DFT results

Hf1 In1 Sc1 Zn1 [P4mm, No. 99], (110) slab, 4.5 Å film by r2SCAN => work function Φ 3.7 eV
Fe2 Hf1 Si2 [Pbcm, No. 57], (010) slab, 10.4 Å film by vdW-DF-C09 (remark: doubtful) => work function Φ 4.1 eV
Pt2Cu, (0001) film, about 13 Å thick by HSE12s => work function Φ 5.8 eV
La3 Rh1 Se2 [I4/mmm, No. 139], (001) slab, 8.9 Å film by HSE06 => work function Φ 2.7 eV
Ag7 Cu2 [R-3, No. 148], (0001) slab, 13.6 Å film by HSE06 => work function Φ 4.4 eV
MgScNi [Cmcm], (001) surface, 9.4 Å film by HSEsol => work function Φ 3.5 eV
TiRhCuSn [F-43m], (110) surface, 4.4 Å film by r2SCAN+SOC => work function Φ 4.4 eV
LaPdGe2Si, (100) film, about 11 Å thick (on the ordered crystal's own axes) by vdW-DF2 => work function Φ 4.2 eV